Simulation summary

When tetragonal ordered MgSe₀.₂S₀.₈(114) (I4/mmm, no. 139) is calculated with DFT-r2SCAN, the surface energy is 0.61 J/m2.
When cubic Rh₂ZnSi(110) (Fm3̄m, no. 225) is calculated with DFT-r2SCAN, the surface energy is 1.36 J/m2.
When the (010) surface of YBi3Ta12O36 (Cm) is calculated with DFT-r2SCAN (remark: may be polar), the surface energy is 1.48 J/m2.
We ran DFT-r2SCAN on orthorhombic Ti₃TaN₂(101) (Cmcm, no. 63) and found that its surface energy is 2.47 J/m2.
When monoclinic BaCa(CO₃)₂(100) (P2₁/m, no. 11) is calculated with DFT-r2SCAN, the surface energy is 0.43 J/m2.
We ran DFT-r2SCAN on tetragonal Y₇ScV₈O₃₂(100) (I4̄, no. 82) (remark: perhaps lowered by a distortion) and found that its surface energy is 1.52 J/m2.
When tetragonal Nb₃Ga(100) (P4₂/n, no. 86) is calculated with DFT-r2SCAN, the surface energy is 2.23 J/m2.
When cubic LiRhIn₂(110) (Fm3̄m, no. 225) is calculated with DFT-r2SCAN, the surface energy is 0.95 J/m2.
We ran DFT-r2SCAN on the (111) surface of Mg4Al6O12S (I-43m) (remark: may be polar) and found that its surface energy is 1.75 J/m2.
We ran r2SCAN+rVV10 on tetragonal OsCd₃In₈Sn₄As₁₆(101) (I4̄m2, no. 119) and found that its surface energy is 0.68 J/m2.
When the (11-21) surface of Sc3Tc (P63/mmc) is calculated with DFT-r2SCAN (remark: perhaps lowered by a distortion), the surface energy is 1.21 J/m2.
We ran DFT-r2SCAN on the (301) surface of Rh4Pt5 (I4/mmm) and found that its surface energy is 1.87 J/m2.
When tetragonal NbPd₆Al(112) (P4/mmm, no. 123) is calculated with DFT-r2SCAN, the surface energy is 1.72 J/m2.
We ran DFT-r2SCAN on tetragonal Rb₈Ta₆O₁₉(101) (I4/m, no. 87) and found that its surface energy is 0.29 J/m2.
When A15 Nb₃Os(210) is calculated with DFT-r2SCAN, the surface energy is 2.84 J/m2.
When orthorhombic Y₃ThP₄(010) (Cmmm, no. 65) is calculated with r2SCAN+rVV10, the surface energy is 1.02 J/m2.
When cubic Pt₂In₂O₇(111) (Fd3̄m, no. 227) is calculated with DFT-r2SCAN (remark: may be polar), the surface energy is 1.77 J/m2.
When orthorhombic Zr₂Al₃(101) (Fdd2, no. 43) is calculated with r2SCAN+rVV10, the surface energy is 2.05 J/m2.
When tetragonal Fe₄Co(118) (I4/mmm, no. 139) is calculated with DFT-r2SCAN, the surface energy is 2.89 J/m2.
When tetragonal MgGeP₂(116) (I4̄2d, no. 122) is calculated with r2SCAN+rVV10, the surface energy is 1.01 J/m2.
When tetragonal ThCr₂Si₂C(100) (P4/mmm, no. 123) is calculated with DFT-r2SCAN, the surface energy is 1.83 J/m2.
We ran DFT-r2SCAN on monoclinic RbKCO₃(001) (C2/c, no. 15) and found that its surface energy is 0.31 J/m2.
We ran DFT-r2SCAN on the (10-11) surface of La7LuTi8Sb8O48 (P312) and found that its surface energy is 0.98 J/m2.
When the (0001) surface of HoMgCd (P-62m) is calculated with DFT-r2SCAN, the surface energy is 1.12 J/m2.